{"compound": "monoclinic TlGa3I8 (thallium gallium iodide)", "space_group": "C2/m", "method": "r2SCAN+rVV10", "average Tl Bader charge [e]": 0.66, "average Ga Bader charge [e]": 0.90, "average I Bader charge [e]": -0.42}
{"compound": "Ag2TeO4", "space_group": "C2/c", "method": "DFT-r2SCAN", "average Ag Bader charge [e]": 0.68, "average Te Bader charge [e]": 3.37, "average O Bader charge [e]": -1.18}
{"compound": "orthorhombic Ba4InBi8 intermetallic", "space_group": "Pmm2", "method": "r2SCAN+rVV10", "average Ba Bader charge [e]": 1.23, "average In Bader charge [e]": -0.05, "average Bi Bader charge [e]": -0.61}
{"compound": "triclinic C28H18N4O4S4", "space_group": "P-1", "method": "r2SCAN+rVV10", "average C Bader charge [e]": 0.25, "average H Bader charge [e]": 0.09, "average O Bader charge [e]": -1.13, "average N Bader charge [e]": -1.27, "average S Bader charge [e]": 0.25}
{"compound": "hexagonal Na3LaMn3O15As3", "space_group": "P63/m", "method": "r2SCAN+U", "average Na Bader charge [e]": 0.90, "average La Bader charge [e]": 2.29, "average Mn Bader charge [e]": 1.86, "average As Bader charge [e]": 2.81, "average O Bader charge [e]": -1.27}
{"compound": "monoclinic Fe2Pd8Ag intermetallic", "space_group": "C2/m", "method": "DFT-r2SCAN", "average Fe Bader charge [e]": 0.83, "average Pd Bader charge [e]": -0.22, "average Ag Bader charge [e]": 0.12}
{"compound": "ZrAu6Al2", "space_group": "P-3m1", "method": "DFT-r2SCAN", "average Zr Bader charge [e]": 1.73, "average Au Bader charge [e]": -0.86, "average Al Bader charge [e]": 1.72}
{"compound": "hexagonal CuSrOSe", "space_group": "P63mc", "method": "DFT-r2SCAN", "average Sr Bader charge [e]": 1.56, "average Cu Bader charge [e]": 0.64, "average O Bader charge [e]": -1.34, "average Se Bader charge [e]": -0.86}